{"formula": "α-cristobalite SiO2(101) surface with 4.9 single silanol groups per nm²", "case": "band of the O-H stretch of weakly hydrogen-bonded OH bonded to Si (the 3rd highest in wavenumber of 3 such; one mode per cell) at the reacting site after the step Hf-O-H* + TiCl4 → Hf-O-TiCl3* + HCl (earlier: HfCl4 binds at O-H and loses Cl as HCl, then H2O replaces the grafted group's Cl with OH, releasing HCl (three times)), cell area 1.6 nm²", "xc": "r2SCAN+rVV10", "remark": "not checked against measurements; the product may have lower forms", "IR intensity per cell with the field normal to the surface [km/mol]": 190}